DFT results

Crystal	Case	Theory	Remark	Result
α-cristobalite SiO2(101) with 4.9 single silanols per nm²	band of the O-H stretch of OH bonded to Si (the higher in wavenumber of 2 such; one mode per cell) at the reacting site after the step O-H* + SiH2I2 → O-SiH2I* + HI, 1.6 nm² cell	r2SCAN+rVV10	such values missed their lab check in r2SCAN+rVV10; the product may have lower forms	harmonic normal-mode frequency 3839 cm^-1; Morse-estimated fundamental ν01 3654 cm^-1; harmonic wavenumber with deuterium substituted for hydrogen 2796 cm^-1
hydroxyl-terminated monoclinic HfO2(-111) with 2.3 terminal and 2.3 bridged OH per nm²	band of the bend of OH bonded to Hf and Zn (the lower in wavenumber of 2 such; one mode per cell) at the reacting site after the step O-H* + ZnEt2 → O-ZnEt* + C2H6, slab model with a cell area of 1.3 nm²	PBEsol	such values missed their lab check in r2SCAN+rVV10; the product may have lower forms	harmonic normal-mode frequency 538 cm^-1
Si(100)-(2×1), with one OH and one H on each dimer, and every OH on the same side of the row	band of the bend of OH bonded to Si (one mode per cell) at the reacting site before the step O-H* + SiMe3(NMe2) → O-SiMe3* + HNMe2, 1.2 nm² cell	PBEsol	-	harmonic normal-mode frequency 876 cm^-1
NH2/NH-terminated β-Si3N4(0001) (6.0 NH2 nm⁻², 6.0 NH nm⁻²)	band of the bend of NH bonded to two Si (mixed with the torsion of NH2 bonded to Si; the 4th highest in wavenumber of 4 such; one mode per cell) at the reacting site before the step N-HfCl3* + NH3 → N-HfCl2(NH2)* + HCl (earlier: HfCl4 binds at N-H and loses Cl as HCl), slab model with a cell area of 1.5 nm²	PBEsol	such values missed their lab check in r2SCAN+rVV10	harmonic normal-mode frequency 688 cm^-1